DFT results

## hexagonal RbScTe₂ (P6₃/mmc, #194)
DFT-LDA results
lowest zone-center optical phonon frequency (negative if imaginary): 34.96 cm⁻¹